{"formula": "BaTa2Se5S", "sg": "Cm", "xc": "r2SCAN meta-GGA", "remark": "doubtful: the cell and its end members may not have kept one structure", "BaTa2S6–BaTa2Se6 mixing energy (C2/m endmembers as reference) [meV/atom]": 6.683}